Computed values

amorphous Ta₂O₅ with 4.7 OH per 100 Å² of surface, reaction O-H* + MoO2Cl2 → O-MoOCl2(OH)* at a full inhibitor layer of acetic acid (bound by AcOH + OH* → C2H3O2* + H2O; 3.9 per nm²), less one molecule per cell,, 1.27 nm² cell, gas at 10 Pa
functional: transition-state theory on r²SCAN+rVV10
remark: not checked against measurements; from a constrained structure, not a true saddle; one patch of a glass that a learned potential made; other bonds change too; the product can fall back, so it assumes a further step that takes 1 s; the slab has a lower form; with estimated vibrations
log10(r_net / s⁻¹) per site at 250 °C, competing reactions neglected: -5.7
log10(r_net / s⁻¹) per site at 400 °C, competing reactions neglected: -5.4
log10(r_net / s⁻¹) per site at 550 °C, competing reactions neglected: -6.9

amorphous HfO₂ with 6.7 OH per 100 Å² of surface, reaction O-H* + HfCp(NMe2)3 → O-Hf(C5H5)(NMe2)2* + HNMe2 (HfCp(NMe2)3 = (cyclopentadienyl)tris(dimethylamido)hafnium) at a full inhibitor layer of butyl(dimethylamino)dimethylsilane (bound by SiMe2(nBu)(NMe2) + H* → SiC6H15* + C2H7N; 2.5 per nm²), less one molecule per cell,, 1.19 nm² cell, gas at 10 Pa
functional: transition-state theory on ωB97M-V//r²SCAN+rVV10
remark: not checked against measurements; one patch of a glass that a learned potential made; with estimated vibrations
log10(r_net / s⁻¹) per site at 150 °C, competing reactions neglected: -3.7
log10(r_net / s⁻¹) per site at 250 °C, competing reactions neglected: -4.1
log10(r_net / s⁻¹) per site at 350 °C, competing reactions neglected: -4.4

Cu (111), bare, reaction Ru(dmbd)(CO)3 → Ru(dmbd)(CO)2* + CO* (Ru(dmbd)(CO)3 = tricarbonyl(2,3-dimethylbutadiene)ruthenium) at a full inhibitor layer of ethanol (bound by EtOH → C2H5O* + ½ H2; 4.7 per nm²), 1.48 nm² cell, gas at 10 Pa
functional: transition-state theory on r²SCAN+rVV10
remark: not checked against measurements; from a constrained structure, not a true saddle; the inhibitors move aside, over an unknown barrier; the product can fall back, so it assumes a further step that takes 1 s; with estimated vibrations
log10(r_net / s⁻¹) per site at 150 °C, competing reactions neglected: -23.4
log10(r_net / s⁻¹) per site at 250 °C, competing reactions neglected: -22.1
log10(r_net / s⁻¹) per site at 350 °C, competing reactions neglected: -21.2

dried a-SiO₂ substrate with strained Si exposed at the surface and free OH at 1.4 groups/nm², reaction Mo(CO)6 → Mo(CO)5* + CO, 1.45 nm² cell, gas at 10 Pa
functional: transition-state theory on ωB97M-V//r²SCAN+rVV10
remark: r2SCAN+rVV10 missed its lab check on sticking probabilities; one patch of a glass that a learned potential made; the slab has a lower form
log10(r_net / s⁻¹) per site at 150 °C, competing reactions neglected: -7.6
log10(r_net / s⁻¹) per site at 250 °C, competing reactions neglected: -6.2
log10(r_net / s⁻¹) per site at 350 °C, competing reactions neglected: -5.2
log10(r_net / s⁻¹) per site at 450 °C, competing reactions neglected: -4.4

bare Pt(111), reaction Mo(C6H6)2 → C12H11Mo* + H* (by C-H scission), 1.07 nm² cell, gas at 10 Pa
functional: transition-state theory on optB88-vdW//r²SCAN+rVV10
remark: r2SCAN+rVV10 missed its lab check on sticking probabilities; assumes that the H is carried off; crowded by its periodic images; its electronic state is in doubt; the adsorbed molecule has a nearly broken bond
log10(r_net / s⁻¹) per site at 150 °C, competing reactions neglected: -1.6
log10(r_net / s⁻¹) per site at 250 °C, competing reactions neglected: 1.4
log10(r_net / s⁻¹) per site at 350 °C, competing reactions neglected: 3.3
log10(r_net / s⁻¹) per site at 450 °C, competing reactions neglected: 4.0

bare Mo(110), reaction Mo(C6H6)2 → C12H11Mo* + H* (by C-H scission) at a full inhibitor layer of aniline (bound by aniline → C6H6N* + ½ H2; 2.6 per nm²), 1.54 nm² cell, gas at 10 Pa
functional: transition-state theory on r²SCAN+rVV10
remark: not checked against measurements; a structure isn't fully relaxed; an unconfirmed saddle; assumes that the H is carried off; the inhibitors move aside, over an unknown barrier; with estimated vibrations
log10(r_net / s⁻¹) per site at 150 °C, competing reactions neglected: -15.4
log10(r_net / s⁻¹) per site at 250 °C, competing reactions neglected: -12.6
log10(r_net / s⁻¹) per site at 350 °C, competing reactions neglected: -10.7

bare Ru(0001), reaction [C4H10O3P]H* + Ru(EtCp)(dmpd) → [C4H10O3P]Ru(EtCp)* + Hdmpd (Ru(EtCp)(dmpd) = (2,4-dimethylpentadienyl)(ethylcyclopentadienyl)ruthenium) at a full inhibitor layer of butylphosphonic acid (bound by BuPO3H2 → PC4H10O3* + ½ H2; 5.7 per nm²), less one molecule per cell,, 1.57 nm² cell, gas at 10 Pa
functional: transition-state theory on r²SCAN+rVV10
remark: not checked against measurements; from a constrained structure, not a true saddle; the final products' energy is unknown; the reference layer relaxed to a lower form; with estimated vibrations
log10(r_net / s⁻¹) per site at 150 °C, competing reactions neglected: -45.6
log10(r_net / s⁻¹) per site at 250 °C, competing reactions neglected: -37.1
log10(r_net / s⁻¹) per site at 350 °C, competing reactions neglected: -31.3

W (110), bare, reaction [CH3O3S]* + Mo(CO)6 → [CH3O3S]Mo(CO)5* + CO at a full inhibitor layer of methanesulfonic acid (bound by MeSO3H → CH3SO3* + ½ H2; 6.1 per nm²), 1.48 nm² cell, gas at 10 Pa
functional: transition-state theory on r²SCAN+rVV10
remark: not checked against measurements; with estimated vibrations
log10(r_net / s⁻¹) per site at 150 °C, competing reactions neglected: -12.9
log10(r_net / s⁻¹) per site at 250 °C, competing reactions neglected: -10.9
log10(r_net / s⁻¹) per site at 350 °C, competing reactions neglected: -9.5